Calculated properties

SrPdBi (Pnma) by r2SCAN+rVV10 → states at the Fermi level per eV per atom of its element (Sr 4d) 0.40, states at the Fermi level per eV per atom of its element (Pd 4d) 0.42, states at the Fermi level per eV per atom of its element (Bi 6s) 0.035, states at the Fermi level per eV per atom of its element (Bi 6p) 0.72
Ti4GePN2 (P-6m2) by DFT (r2SCAN) → reflectance (450 nm) 53 %, reflectance (550 nm) 55 %, reflectance (633 nm) 58 %, reflectance (650 nm) 58 %
ScRuAl (Imma), 99Ru nuclear gamma resonance (NGR) spectrum by DFT (r2SCAN) → isomer shift against Ru metal (Ru) -0.14 mm/s, quadrupole coupling (Ru) -1.07 mm/s, field gradient Vzz (Ru) -13.8 ×10²¹ V/m², field gradient's asymmetry (Ru) 0.36
Pd2HfSn (Pmmn) by DFT (r2SCAN) → field gradient Vzz (Pd) 2.15 ×10²¹ V/m², field gradient's asymmetry (Pd) 0.74, quadrupole coupling size (Pd) 34.3 MHz, highest NQR line (Pd) 9.47 MHz, field gradient Vzz (Hf) -7.06 ×10²¹ V/m², field gradient's asymmetry (Hf) 0.37
CrV3Sb2(PO4)6 (P1) by r2SCAN+U → log moment slope with log volume 0.02, hydrostatic bulk modulus 79.2 GPa
Ta2Fe3Pt4 (C2/m) by DFT (r2SCAN) → log moment slope with log volume 0.77, hydrostatic bulk modulus 227 GPa
NbRhAs (Pnma) by DFT (r2SCAN) → mean Bader basin volume (Nb) 14.3 Å³, mean Bader basin volume (Rh) 16.1 Å³, mean Bader basin volume (As) 15.8 Å³
Sr5Ga2Bi (I4/mcm) by DFT (r2SCAN) → volume 35.9 Å³ per atom